First-principles data

compound	symmetry	case	theory	remark	result	measured
MnNiF6	R-3	(11-20) surface plane, 9.9 Å thick film	GGA-PBEsol	-	electron affinity 7.92 eV	-
InAl2B2As5	Cm	(010) surface plane, 3.8 Å thick film	HSE	-	calculated direct band gap 2.258 eV	-
VW	Imma	(001) surface, 4.3 Å film	r²SCAN	-	mean NN distance 2.536 angstrom; distance between the top and bottom atomic planes of the slab 2.014 angstrom; smallest interatomic separation 2.536 angstrom	-
Na5HCl3F	Cm	-	r²SCAN	-	electron band mass 0.73 m₀	-
Sr2TaO4	I4/mmm	neutral V_O defect (next to 2 Ta), 35-atom supercell	r²SCAN	-	density of states within about 0.4 eV of the Fermi energy 0.234 states/eV per atom	-
6R-tantalum(IV) sulfide	-	Mg_Ta defect (site 1 of 2), 1 out of 8	r²SCAN	-	density of states within about 0.4 eV of the Fermi energy 0.378 states/eV per atom	-
ordered BaIn2.5Ga1.5	P-4m2	neutral V_Ga defect (4-fold site), 30-atom supercell	WC	-	density of states within about 0.4 eV of the Fermi energy 0.312 states/eV per atom	-
B1 lead sulphide	-	Pd_Pb defect, 1 out of 16	optB88-vdW	-	calculated largest gap near EF 0.338 eV; calculated E_gap (HOMO-LUMO) 0.000 eV	undoped PbS (galena, Fm-3m): band gap 0.4 eV
Ti2Mo5	R-3m	(0001) surface, 6.4 Å film	PBEsol+DMFT	-	largest screened d-shell local moment in the paramagnetic phase 0.394 μ_B; largest instantaneous d-electron local moment 1.869 μ_B; mass enhancement factor 1.216	-
Cd2HgS2Se	Imm2	(010) surface plane, 6.3 Å thick film	mBEEF	-	ionisation energy 5.89 eV	-
MgY2Ag5	I4/mmm	neutral Ag vacancy (next to 8 Ag, 4 Mg and 2 Y), 32-atom cell	r2SCAN+D3(BJ)	-	density of states within about 0.4 eV of the Fermi energy 0.514 states/eV per atom	-
InBi4Te7	P-3m1	W_Bi defect (site 1 of 2), doped with 8.33% tungsten	r2SCAN-L	-	density of states within about 0.4 eV of the Fermi energy 0.187 states/eV per atom	-
2H delafossite copper(I) aluminate	-	S_O defect, 1 out of 16	GGA-PBEsol	-	substitutional energy 4.70 eV	-
Sc2BiSbTe6	P1	Ti_Sc defect (site 2 of 2), 1 out of 6	r2SCAN+rVV10	doubtful: it includes the strain energy of another functional's geometry	substitutional energy 1.79 eV	-
Sr3Ti2O6	I4/mmm	(101) surface, 3.8 Å film	r²SCAN	-	density of states within about 0.2 eV of the Fermi energy 1.143 states/eV per atom	-
Ca6Au5Cu	C2/m	neutral Cu-on-Au antisite (site 3 of 3), 36-atom cell, from the pure elements	GGA-PBEsol	-	defect formation energy 1.46 eV	-
Zr5P2S4	R-3m	neutral S vacancy (6-fold site), 33-atom cell	r2SCAN+D3(BJ)	-	mean outward relaxation of the nearest neighbours around the defect 0.044 angstrom; maximum displacement of a host atom from its unrelaxed position 0.099 angstrom	-
Cd6ZnSe3Te4	P1	neutral Se-on-Te antisite (site 2 of 4), 28-atom cell, from the pure elements	MACE-MPA-0+D3(BJ) (machine-learned potential)	-	defect formation energy -0.49 eV	-
scandium(III) telluride	C2/m	neutral V_Te defect (site 2 of 2), tellurium-rich, 30 atoms/cell	r²SCAN	-	defect formation energy 3.49 eV	-
Mg6CrS8	Fm-3m	-	r²SCAN	-	lattice constant a 10.32 angstrom	-
infinite-layer CaCuO2	-	-	r²SCAN	-	volume per atom 11.7 Å^3/atom	-
YRh2Sn	P63/mmc	-	AM05	-	calculated band gap 0.00 eV	-
LaMn2SiN	Cmcm	(100) surface plane, 7.6 Å thick film	N12	not the ground state	electron work function 3.31 eV	-
Y4SnPTe2	P2/m	neutral P-on-Te antisite (site 2 of 2), 32-atom cell	r²SCAN	-	mean outward relaxation of the nearest neighbours around the defect -0.185 angstrom; maximum displacement of a host atom from its unrelaxed position 0.203 angstrom	-
ordered SrPd2P0.5Sb1.5	P-4m2	Bi_Sb defect (4-fold site), 1 out of 12	r2SCAN+SOC	-	density of states within about 0.4 eV of the Fermi energy 0.460 states/eV per atom	-
Zn3Si2GeP6	C2	-	HSE	-	S-wave velocity of the polycrystalline material 3.918 km/s; Debye temperature derived from elastic moduli 481.7 K	-
Ba5Zn4Ga	P4/mmm	(110) surface plane, 11.3 Å thick film	r2SCAN+SOC	-	density of states within about 0.2 eV of the Fermi energy 0.832 states/eV per atom	-
ordered TiPtGe0.5Si0.5	R3m	-	HISS	-	elastic stiffness c13 118.7 GPa; elastic stiffness c33 332.7 GPa; elastic stiffness c44 73.14 GPa; Poisson's ratio (Voigt–Reuss–Hill average) 0.311	-
ZrPtSSe3	Pm	two-dimensional crystal, 3 ML	HSE06+D3	doubtful	ionisation energy 5.46 eV	-
hexagonal gallium sesquisulfide	P61	Ge_S defect (site 3 of 3), 1 out of 18	GGA-PBEsol	-	substitutional energy 1.77 eV	-
ZrTaO4	P21/c	-	GGA-PBEsol	-	volume per atom 12.2 Å^3/atom	-
CsPd2F5	C2/c	neutral V_F defect (site 2 of 2), 32-atom simulation cell, with respect to the elemental phases	r²SCAN	-	defect formation energy 2.38 eV	-